[r²SCAN+rVV10] Si(111), with one H on each top Si atom, etch step (*Si)SiH3 + HF(g) → *SiH + SiH3F(g) (HF breaking the last Si-Si back bond), 1.15 nm² cell: difference in zero-point energy between the transition state and the adsorbed state (TS minus adsorbed) = -0.08 eV, zero-point energy correction to the transition-state energy, relative to the separated reactants = -0.04 eV, ZPE contribution to the adsorption energy of the unreacted adsorbed state = 0.04 eV, change in zero-point energy from the separated reactants to the separated products = 0.02 eV